diamond cubic silicon in Fd-3m, substitutional aluminum impurity adjacent to a substitutional aluminum impurity, total spin moment of 1 μB in the -1 charge state and 0 μB in the -2 charge state by HSE (remark: the pair isn't bound at some charges; such values missed their lab check) => reorganisation energy λ for q = -1, starting at the q = -2 equilibrium geometry 0.18 eV, HR factor, q = -1, starting at the q = -2 geometry 6.4, effective phonon energy ħΩ in charge state -1, along the -1/-2 configuration coordinate 28 meV, reorganisation energy λ for q = -2, starting at the q = -1 equilibrium geometry 0.20 eV, HR factor, q = -2, starting at the q = -1 geometry 6.0, effective phonon energy ħΩ in charge state -2, along the -1/-2 configuration coordinate 32 meV
wurtzite aluminum nitride, boron replacing aluminum adjacent to a nitrogen vacancy, total spin moment of 1 μB in the +2 charge state and 0 μB in the +1 charge state by DD-r²SCAN (remark: such values missed their lab check) => reorganisation energy λ for q = +2, starting at the q = +1 equilibrium geometry 1.15 eV, HR factor, q = +2, starting at the q = +1 geometry 30, effective phonon energy ħΩ in charge state +2, along the +2/+1 configuration coordinate 34 meV, reorganisation energy λ for q = +1, starting at the q = +2 equilibrium geometry 1.24 eV, HR factor, q = +1, starting at the q = +2 geometry 26, effective phonon energy ħΩ in charge state +1, along the +2/+1 configuration coordinate 43 meV
ordered Hf$_{0.5}$Zr$_{0.5}$O$_{2}$ in Pc, germanium replacing hafnium, total spin moment of 1 μB in the -1 charge state and 0 μB in the -2 charge state by r²SCAN (remark: one charge is never the lowest (negative U); such values missed their lab check) => reorganisation energy λ for q = -1, starting at the q = -2 equilibrium geometry 1.16 eV, HR factor, q = -1, starting at the q = -2 geometry 24, effective phonon energy ħΩ in charge state -1, along the -1/-2 configuration coordinate 42 meV, reorganisation energy λ for q = -2, starting at the q = -1 equilibrium geometry 1.14 eV, HR factor, q = -2, starting at the q = -1 geometry 25, effective phonon energy ħΩ in charge state -2, along the -1/-2 configuration coordinate 39 meV
3C-SiC in F-43m, F on C's site, net spin 1 μB at charge +2 and 0 μB at charge +1 by HSE (remark: such values missed their lab check) => reorganisation energy λ for q = +2, starting at the q = +1 equilibrium geometry 1.09 eV, reorganisation energy λ for q = +1, starting at the q = +2 equilibrium geometry 0.40 eV
monoclinic hafnia in P2$_{1}$/c, interstitial iron atom, total spin moment of 3 μB in the +1 charge state and 2 μB in the 0 charge state by r²SCAN (remark: such values missed their lab check) => reorganisation energy λ for q = +1, starting at the q = 0 equilibrium geometry 0.88 eV, reorganisation energy λ for q = 0, starting at the q = +1 equilibrium geometry 1.04 eV
θ-aluminum oxide in C2/m, nitrogen replacing oxygen, O sublattice position coordinated by 3 Al atoms, mean separation 1.83 Å, total spin magnetization 0 μB (charge state +3), 1 μB (charge state +2) by HSE (remark: it has rearranged away from the named sites; the same atoms are lower as another defect; a lower electronic state was found; such values missed their lab check) => reorganisation energy λ for q = +3, starting at the q = +2 equilibrium geometry 1.88 eV, reorganisation energy λ for q = +2, starting at the q = +3 equilibrium geometry 5.20 eV
MgO in Fm-3m, N on O's site, net spin 1 μB at charge +4 and 0 μB at charge +3 by HISS (remark: it has rearranged away from the named sites; an unsure charge correction; such values missed their lab check) => reorganisation energy λ for q = +4, starting at the q = +3 equilibrium geometry 1.74 eV, HR factor, q = +4, starting at the q = +3 geometry 23, effective phonon energy ħΩ in charge state +4, along the +4/+3 configuration coordinate 73 meV, reorganisation energy λ for q = +3, starting at the q = +4 equilibrium geometry 1.77 eV, HR factor, q = +3, starting at the q = +4 geometry 25, effective phonon energy ħΩ in charge state +3, along the +4/+3 configuration coordinate 66 meV
m-zirconium dioxide, arsenic replacing oxygen, O site, CN = 3 (Zr), d$_{avg}$ = 2.09 Å, M = 0 μB (q = +1), 1 μB (q = 0), metastable at q = +1 by HSE (remark: it has rearranged away from the named sites; one charge is never the lowest (negative U); such values missed their lab check) => reorganisation energy λ for q = +1, starting at the q = 0 equilibrium geometry 1.75 eV, HR factor, q = +1, starting at the q = 0 geometry 46, effective phonon energy ħΩ in charge state +1, along the +1/0 configuration coordinate 34 meV, reorganisation energy λ for q = 0, starting at the q = +1 equilibrium geometry 1.44 eV, HR factor, q = 0, starting at the q = +1 geometry 57, effective phonon energy ħΩ in charge state 0, along the +1/0 configuration coordinate 22 meV